DFT results

With harmonic transition-state theory on optB88-vdW//rev-vdW-DF2, we obtain for the reaction Si3H8* → SiH3SiHSiH3* + H* on Si-terminated IrSi(011) (axes b < a < c) precovered with 7.6 Si per nm² (surface cell area 1.57 nm²) (remark: the same calculation in rev-vdW-DF2 missed its lab check on clean surfaces' barriers) a log10(kf/s⁻¹) at 200 °C of 10.6, a log10(kf/s⁻¹) at 300 °C of 10.8, a log10(kf/s⁻¹) at 400 °C of 10.9, a log10 kb (s⁻¹ per site, unit coverages) at 300 °C of 1.5 and a reactive sticking coefficient at 300 °C (log10) of -0.5.
With harmonic transition-state theory on RPBE//rev-vdW-DF2, we obtain for the elementary step SiH3Cl* → SiH2Cl* + H* on RuSi(110) (CsCl structure, Ru/Si termination) precovered with 7.2 Cl nm⁻² (surface cell area 0.97 nm²) (remark: the layer rearranges into a higher form than its reference, and a lower one may exist; the surface itself rearranges; the reactant is unbound in this method, so this means little) a log10(kf/s⁻¹) at 200 °C of 9.9, a log10(kf/s⁻¹) at 300 °C of 10.4 and a log10(kf/s⁻¹) at 400 °C of 10.8.
Calculations on the reaction Ru(cymene)(tmm)* → Ru(CH2C(CH)CH2)(cymene)* + H* on Ru(0001) precovered with 3.8 NH per nm² (1.59 nm² cell, cymene: p-cymene, tmm: trimethylenemethane) with harmonic transition-state theory on optB88-vdW//rev-vdW-DF2 (remark: the same calculation in rev-vdW-DF2 missed its lab check on clean surfaces' barriers; may be too fast, as any rise to the separated fragments isn't counted) yield a log10(kf/s⁻¹) at 200 °C of 9.3, a log10(kf/s⁻¹) at 300 °C of 10.0 and a log10(kf/s⁻¹) at 400 °C of 10.5.
Calculations on HCHO(ads) → HCO(ads) + H(ads) on Ir(111) at a PF3 precoverage of 2.9 nm⁻² (surface cell area 1.03 nm²) with harmonic transition-state theory on optB88-vdW//rev-vdW-DF2 (remark: the same calculation in rev-vdW-DF2 missed its lab check on clean surfaces' barriers; the saddle is mainly another motion than the bond's breaking) yield a log10(kf/s⁻¹) at 200 °C of 11.9, a log10(kf/s⁻¹) at 300 °C of 12.1, a log10(kf/s⁻¹) at 400 °C of 12.2 and a log10 kb (s⁻¹ per site, unit coverages) at 300 °C of 5.6.
Calculations on the reaction Si3H8* → SiH3SiH2* + SiH3* on Si-terminated PtSi(011) (axes b < a < c) precovered with 6.3 Cl per nm² (surface cell area 1.58 nm²) with harmonic transition-state theory on optB88-vdW//rev-vdW-DF2 (remark: the same calculation in rev-vdW-DF2 missed its lab check on clean surfaces' barriers) yield a log10(kf/s⁻¹) at 200 °C of -9.2, a log10(kf/s⁻¹) at 300 °C of -5.6, a log10(kf/s⁻¹) at 400 °C of -3.1 and a common logarithm of the reaction probability per surface collision from the gas phase at 300 °C, layer blocking not included of -17.9.
With harmonic transition-state theory on RPBE//rev-vdW-DF2, we obtain for splitting of CHNH* into CH* + NH* on the mixed aluminum/ruthenium-terminated RuAl(110) surface a log10(kf/s⁻¹) at 200 °C of 4.4, a log10(kf/s⁻¹) at 300 °C of 5.9, a log10(kf/s⁻¹) at 400 °C of 7.0 and a log10 kb (s⁻¹ per site, unit coverages) at 300 °C of 1.0.
With harmonic transition-state theory on optB88-vdW//rev-vdW-DF2, we obtain for the surface reaction Ti(CH3)Cl3* + SiH3* → Ti(CH3)Cl2* + SiH3Cl* on the mixed Si/Ti-terminated C54-TiSi2(131) surface (axes a < b < c) (remark: the same calculation in rev-vdW-DF2 missed its lab check on barriers; the barrier may be too low, as DFT didn't follow the whole path) a log10 of the site-normalized forward rate constant in s⁻¹ at unit coverages, 200 °C of -2.7, a log10 of the site-normalized forward rate constant in s⁻¹ at unit coverages, 300 °C of 0.1, a log10 of the site-normalized forward rate constant in s⁻¹ at unit coverages, 400 °C of 2.1 and a log10 kb (s⁻¹ per site, unit coverages) at 300 °C of 0.0.
Calculations on the dissociation of adsorbed SiClN(CH3)2 into adsorbed N(CH3)2 and SiCl on Ni/Si-terminated NiSi(010) (lattice parameters b < a < c) with harmonic transition-state theory on r2SCAN+rVV10//rev-vdW-DF2 (remark: the same calculation in rev-vdW-DF2 missed its lab check on barriers) yield a log10(kf/s⁻¹) at 200 °C of 9.7, a log10(kf/s⁻¹) at 300 °C of 10.4, a log10(kf/s⁻¹) at 400 °C of 10.8 and a log10 kb (s⁻¹ per site, unit coverages) at 300 °C of 11.2.